{"formula": "Bi2O3", "sg": "Fdd2, orthorhombic", "case": "-1% equibiaxial strain in (010)", "measured": "unstrained Bi2O3 (β, tetragonal, P-421c): band gap 2.58 eV", "xc": "GLLB-SC", "calculated direct gap Eg,dir [eV]": 3.398}
{"formula": "cubic GaN", "case": "+3% [111] uniaxial strain", "measured": "unstrained GaN (zincblende, F-43m): band gap 3.3 eV (0 K)", "xc": "GW (G₀W₀@PBE)", "calculated direct gap Eg,dir [eV]": 2.292}
{"formula": "Li3NbS4", "sg": "P-43m", "case": "+1.5% biaxial strain in the (001) plane", "xc": "GW (G₀W₀@PBE)", "calculated direct gap Eg,dir [eV]": 5.386}
{"formula": "ordered Si0.5Ge0.5", "sg": "Imm2, orthorhombic", "xc": "RPBE", "remark": "doubtful: the gap is so narrow that the bands may be crossed or inverted", "calculated direct gap Eg,dir [eV]": 0.397}
{"formula": "HfSiO4", "sg": "R-3m", "xc": "GW (G₀W₀@PBE)", "calculated direct gap Eg,dir [eV]": 7.038}
{"formula": "GaP", "sg": "R-3m, rhombohedral", "case": "at 8 GPa", "measured": "GaP (zincblende, F-43m) at ambient pressure: smallest direct gap 2.78 eV (300 K)", "xc": "r2SCAN+D3(BJ)", "calculated direct gap Eg,dir [eV]": 1.640}
{"formula": "ordered Ga0.625Al0.375N", "sg": "Cm, monoclinic", "xc": "DFT-PBEsol", "calculated direct gap Eg,dir [eV]": 2.627}
{"formula": "ordered Hf0.25Zr0.25Ti0.5O2", "sg": "Imm2, orthorhombic", "xc": "r2SCANh", "calculated direct gap Eg,dir [eV]": 3.856}